Q: What does DFT-r2SCAN give for FeRh2Pt (Pmm2)?
A: The electronic DOS at the Fermi energy is 1.13 per eV per atom.

Task: estimate the DFT-r2SCAN result for Ti3ZnAl2 (P4/mmm).
Answer: electronic DOS at the Fermi energy 0.49 per eV per atom

Q: What does DFT-r2SCAN give for Ca3PdSn3 (C2/m)?
A: The electronic DOS at the Fermi energy is 0.29 per eV per atom.

Task: estimate the DFT-r2SCAN result for ZrTaFe2 (P4/mmm).
Answer: electronic DOS at the Fermi energy 0.67 per eV per atom

Q: What does DFT-r2SCAN give for Pt5AgP (P4/mmm)?
A: The electronic DOS at the Fermi energy is 0.72 per eV per atom.

Q: What does DFT-r2SCAN give for CoRhIr (Imm2)?
A: The electronic DOS at the Fermi energy is 1.24 per eV per atom.

Task: estimate the r2SCAN+rVV10 result for Y6Sn2SbTe3 (C2/m).
Answer: electronic DOS at the Fermi energy 0.20 per eV per atom

Q: What does r2SCAN+rVV10 give for Rb2UPuSe4 (P2/m)?
A: The electronic DOS at the Fermi energy is 0.30 per eV per atom.

Q: What does DFT-r2SCAN give for LaPt2GaAl (P4/nmm)?
A: The electronic DOS at the Fermi energy is 0.62 per eV per atom.

Q: What does DFT-r2SCAN give for La4CoInBi (Cmcm)?
A: The electronic DOS at the Fermi energy is 0.65 per eV per atom.

Task: estimate the r2SCAN+rVV10 result for CaHfSb (P4/nmm).
Answer: electronic DOS at the Fermi energy 0.29 per eV per atom

Task: estimate the DFT-r2SCAN result for Pd3GeSe (Pmc21).
Answer: electronic DOS at the Fermi energy 0.50 per eV per atom